DFT results

GGA-PBEsol run on TiAu6Zn in P4/mmm finished: volume = 17 Å³/atom
OFR2 run on HfTi₃WC₅ in R3m finished: volume = 11 Å³/atom
PET-OMat-S (machine-learned potential) run on Cr6IrRh in Pm-3, +2% biaxial strain in the (001) plane finished: volume = 13 Å³/atom
HSE12 run on Sr₂Pd₂Ag in C2/c finished: volume = 25 Å³/atom
HSE run on Fe₃In₂Si₄ in Cmcm finished: volume = 14 Å³/atom
SevenNet-l3i5 (machine-learned potential) run on SbAuF₆ in Fm3̄m finished: volume = 22 Å³/atom
SevenNet-l3i5 (machine-learned potential) run on Nb2MoCrN4 in P-6m2 finished: volume = 11 Å³/atom
GGA-PBEsol run on K₂FeRuO₆ in R3m finished: volume = 13 Å³/atom
PET-OMat-S (machine-learned potential) run on Ti₂Cd₃ in Fdd2 finished: volume = 20 Å³/atom
r2SCAN+rVV10 run on CaIrPb₂ in Cmcm, +2% biaxial strain parallel to (001) finished: volume = 24 Å³/atom
r²SCAN run on HfTa₃Nb₄ in P4/mmm finished: volume = 18 Å³/atom
HSE run on Sn₃P₄ in P4̄3m finished: volume = 25 Å³/atom
GGA-PBEsol run on MgMoF6 in R-3 finished: volume = 15 Å³/atom
r²SCAN run on MnMo₇ in P4/mmm finished: volume = 15 Å³/atom
PBEsol+SOC run on Ga₃Al₃P₄Sb₂ in P3m1 finished: volume = 23 Å³/atom
r²SCAN run on Mn₆CN₂ in P3̄1m, under 10 GPa (remark: doubtful) finished: volume = 10 Å³/atom
GGA-PBEsol run on In2PSb in Pmc21 finished: volume = 30 Å³/atom
r²SCAN run on NbMo₂SiC₄ in P3m1, P3m1 atomic arrangement with 30% mixed pairs finished: volume = 13 Å³/atom
GGA-PBEsol run on Mn₆ZnSnN₂ in P4/mmm finished: volume = 11 Å³/atom
rVV10 run on urea phase IV (CH₄N₂O) (remark: doubtful) finished: volume = 8 Å³/atom
mBEEF run on AlGa3P4 in P3m1 finished: volume = 20 Å³/atom
r²SCAN run on Mg₂HfGeO₆ in R3, R3 atomic arrangement with 100% mixed pairs finished: volume = 10 Å³/atom
SevenNet-0 (machine-learned potential) run on TaTiPt₁₀ in Pmmm finished: volume = 16 Å³/atom
r²SCAN run on Y₂Re₂CSi₂ in C2/m, under 9 GPa finished: volume = 16 Å³/atom
PET-OMat-S (machine-learned potential) run on PtCu in Pmmn finished: volume = 14 Å³/atom
r²SCAN run on KAu₂As in Cmcm finished: volume = 29 Å³/atom
MACE-MPA-0 (machine-learned potential) run on TiCoC₂ in P4/nmm finished: volume = 9 Å³/atom
AM05 run on TaIrCu₄ in F4̄3m finished: volume = 12 Å³/atom
HSE run on Hg₂Mg₃S₄Se in I4̄m2 finished: volume = 25 Å³/atom
SevenNet-l3i5 (machine-learned potential) run on CoAl2SeO8 in Cmmm finished: volume = 9 Å³/atom
r²SCAN run on LiBa₂RuO₆ in Fm3̄m finished: volume = 13 Å³/atom
MACE-MPA-0 (machine-learned potential) run on Zr₆GeBi₂ in P6̄ finished: volume = 23 Å³/atom